First-principles data

IrF₄ on Ir(100)
functional: optB88-vdW//rev-vdW-DF2
remark: the same calculation in rev-vdW-DF2 missed its lab check
adsorption energy E_ads (negative = bound): -3.15 eV
formation energy w.r.t. Ir(s) + HF(g) + H₂(g): 1.30 eV

Ru(dmpd)2 adsorbed on Ru(10-11), dmpd: 2,4-dimethylpentadienyl
functional: optB88-vdW//rev-vdW-DF2
remark: the same calculation in rev-vdW-DF2 missed its lab check
adsorption energy E_ads (negative = bound): -1.81 eV